{"compound": "Ru2Ni4AlGe5", "space_group": "I4/mmm, no. 139", "method": "DFT (PBEsol)", "remark": "doubtful: the cell and its end members may not have kept one structure", "formation energy referenced to the P4/mmm phases of RuNi2Al3 and RuNi2Ge3 [meV per atom]": -5.770}